Relaxed structures from a DFT study of an ordered monolayer of the phosphonic acid C8H19O3P (R-PO(OH)2 → RPO3H* + H*, R = octyl, H* on a surface anion) on bare GaN(10-10)

They can include metastable forms, forms that only their symmetry keeps from distorting, and reference structures, such as a clean host or a free molecule. Many lattices were held, and may come from another functional. Learned potentials proposed many of the starting structures, and made any amorphous part.

A slab (16 C, 40 Ga, 38 H, 40 N, 6 O and 2 P atoms), relaxed in rev-vdW-DF2 with the first 40 atoms held:
142
Lattice="-13.6372 -1.5158 0 -0.3234 -6.0632 0 0 0 42" pbc="T T F"
N -5.444 -6.62 1
N -13.497 -5.104 1
N -2.652 -5.104 1
N -10.705 -3.588 1
N -7.912 -2.072 1
Ga -12.642 -6.679 1.248
Ga -9.85 -5.163 1.248
Ga -7.057 -3.647 1.248
Ga -4.265 -2.131 1.248
Ga -1.473 -0.616 1.248
Ga -4.343 -5.317 1.797
Ga -12.396 -3.802 1.797
Ga -1.551 -3.802 1.797
Ga -9.604 -2.286 1.797
Ga -6.812 -0.77 1.797
N -10.855 -6.64 1.881
N -8.063 -5.125 1.881
N -5.271 -3.609 1.881
N -13.324 -2.093 1.881
N -2.479 -2.093 1.881
N -4.051 -5.856 3.729
N -12.104 -4.341 3.729
N -1.259 -4.341 3.729
N -9.312 -2.825 3.729
N -6.519 -1.309 3.729
Ga -11.179 -6.043 3.779
Ga -0.334 -6.043 3.779
Ga -8.387 -4.527 3.779
Ga -5.595 -3.012 3.779
Ga -2.803 -1.496 3.779
N -12.261 -7.38 4.649
Ga -5.745 -6.065 4.622
N -9.469 -5.864 4.649
Ga -2.953 -4.549 4.622
N -6.677 -4.348 4.649
Ga -11.006 -3.033 4.622
Ga -0.161 -3.033 4.622
N -3.885 -2.832 4.649
Ga -8.214 -1.517 4.622
N -1.093 -1.316 4.649
Ga -12.557 -6.817 6.513
N -5.445 -6.624 6.483
Ga -9.776 -5.302 6.514
N -13.494 -5.104 6.484
N -2.658 -5.095 6.502
Ga -6.989 -3.777 6.514
N -10.695 -3.579 6.49
Ga -4.189 -2.278 6.526
N -7.93 -2.068 6.493
Ga -1.403 -0.747 6.511
Ga -7.149 -6.818 7.406
Ga -4.374 -5.307 7.409
N -8.085 -5.094 7.446
Ga -12.394 -3.786 7.397
Ga -1.552 -3.771 7.399
N -5.297 -3.593 7.438
N -13.333 -2.069 7.432
N -2.478 -2.057 7.446
N -10.863 -6.623 7.459
Ga -9.608 -2.279 7.458
N -12.096 -4.341 9.221
N -6.522 -1.3 9.224
Ga -11.173 -6.042 9.306
N -4.058 -5.887 9.298
Ga -8.379 -4.542 9.303
N -1.238 -4.372 9.284
Ga -5.57 -2.989 9.327
N -9.314 -2.835 9.349
Ga -13.632 -1.532 9.28
Ga -2.824 -1.533 9.346
Ga -3.031 -4.426 9.939
Ga -5.768 -6.074 10.202
N -9.459 -5.889 10.202
Ga -13.779 -4.558 10.162
N -6.669 -4.353 10.168
Ga -11.026 -3.06 10.239
N -3.885 -2.843 10.172
Ga -8.175 -1.523 10.231
N -11.926 -1.335 10.182
N -1.079 -1.34 10.175
H -12.469 -7.116 11.155
H -9.572 -5.579 11.186
H -6.842 -4.077 11.152
H -1.102 -1.096 11.184
O -5.68 -6.646 11.947
O -13.276 -5.075 11.869
O -11.037 -3.815 11.949
O -7.516 -1.999 11.905
P -12.448 -3.975 12.686
P -6.701 -0.9 12.74
O -13.19 -2.67 12.763
O -7.848 -5.736 12.988
H -4.564 -2.81 12.982
H -11.692 -6.735 13.278
H -5.905 -3.847 13.532
H -10.234 -5.806 13.725
C -5.229 -3.027 13.837
H -2.834 -4.49 13.932
C -11.249 -6.089 14.058
C -12.101 -4.825 14.23
C -6.064 -1.781 14.174
H -10.025 -2.603 14.367
H -4.102 -5.553 14.565
H -13.091 -5.066 14.661
H -5.454 -1.037 14.719
C -3.486 -4.667 14.811
H -6.91 -2.041 14.827
H -11.611 -4.11 14.91
C -4.389 -3.454 15.04
H -8.823 -1.49 15
H -0.828 -0.213 15.146
C -9.793 -1.959 15.238
C -11.155 -6.906 15.35
H -3.759 -2.598 15.351
H -8.864 -4.565 15.482
H -12.15 -7.328 15.59
H -5.058 -3.664 15.899
H -2.196 -1.038 15.904
C -2.626 -4.946 16.045
C -1.501 -0.184 16.024
H -10.885 -6.24 16.192
H -1.934 -4.095 16.193
H -7.63 -3.503 16.151
C -8.625 -3.938 16.364
C -9.655 -2.814 16.498
H -7.727 -6.578 16.6
H -12.981 -3.421 16.567
H -10.637 -3.251 16.763
H -3.284 -4.955 16.937
H -6.473 -5.513 17.269
C -0.694 -0.368 17.313
H -13.896 -7.145 17.383
C -13.653 -3.247 17.421
H -0.76 -2.544 17.428
H -9.381 -2.163 17.352
C -7.478 -5.93 17.455
C -8.514 -4.817 17.61
H -9.503 -5.259 17.835
H -1.367 -0.225 18.179
H -13.053 -3.333 18.341
H -7.417 -6.565 18.353
H -8.258 -4.185 18.481
